PBEsol gives the band of the N-N stretch of NH2 bonded to Mo and N (mixed with the wag of NH2 bonded to Mo and N; one mode per cell) at the reacting site after the step N2H4 → NHNH2* + H* (N2H4 dissociates at a bond to H) on O/Mo(110) (2×1), 0.5 ML in threefold hollow sites (in-plane cell area of 1.1 nm²) (remark: not checked against measurements; the product may have lower forms) an IR intensity per cell with the field normal to the surface of 21 km/mol.